First-principles data

According to PBEsol on HSE06 geometries, Sc on Hf's site next to Y on Hf's site in monoclinic HfO2 (space group P21/c) (charge -1, spin 1/2, about C1 symmetry, nucleus: Hf with 7 O at 2.03 to 2.22 Å, 2.22 Å from the atom with the most spin) (remark: this charge is never the stable one) has a site spin magnetisation (Voronoi-cell integration) of -0.009 electrons.